First-principles data

Task: estimate the r2SCAN+rVV10 result for Cs3In2Sb2 in Immm.
Answer: crystallographic density Dx 4.65 g/cm3, decomposition energy ΔEd (compound minus competing phases) 38 meV/atom, E_coh per atom 2.41 eV atom⁻¹ and density of states at the Fermi level 0.41 per eV per atom

Q: What does r2SCAN give for ScNb4C4 in C2/m?
A: The crystallographic density Dx is 6.84 g/cm3, the decomposition energy ΔEd (compound minus competing phases) is 22 meV/atom, the E_coh per atom is 7.41 eV atom⁻¹ and the density of states at the Fermi level is 0.29 per eV per atom.

Task: estimate the r2SCAN result for NaSmS2 in R-3m.
Answer: crystallographic density Dx 4.16 g/cm3 and decomposition energy ΔEd (compound minus competing phases) -112 meV/atom

Q: What does r2SCAN+rVV10 give for Ca3N in P63/mcm?
A: The crystallographic density Dx is 1.91 g/cm3, the decomposition energy ΔEd (compound minus competing phases) is 28 meV/atom, the E_coh per atom is 3.53 eV atom⁻¹ and the density of states at the Fermi level is 0.46 per eV per atom.

Task: estimate the r2SCAN result for Zr2Ru3Ga9 in Cmcm.
Answer: crystallographic density Dx 8.40 g/cm3, decomposition energy ΔEd (compound minus competing phases) 16 meV/atom, E_coh per atom 4.49 eV atom⁻¹ and density of states at the Fermi level 0.41 per eV per atom

Q: What does r2SCAN+rVV10 give for hexagonal Sc3Si5 in P-62m?
A: The crystallographic density Dx is 3.44 g/cm3, the decomposition energy ΔEd (compound minus competing phases) is 15 meV/atom, the E_coh per atom is 5.24 eV atom⁻¹ and the density of states at the Fermi level is 0.40 per eV per atom.

Task: estimate the r2SCAN result for monoclinic Ti3Sr2O8 in C2/m.
Answer: crystallographic density Dx 4.29 g/cm3, decomposition energy ΔEd (compound minus competing phases) 46 meV/atom and E_coh per atom 6.48 eV atom⁻¹

Q: What does r2SCAN give for tetragonal Tl2CdLi3 in P4/mmm?
A: The crystallographic density Dx is 7.65 g/cm3, the decomposition energy ΔEd (compound minus competing phases) is 11 meV/atom, the E_coh per atom is 1.91 eV atom⁻¹ and the density of states at the Fermi level is 0.30 per eV per atom.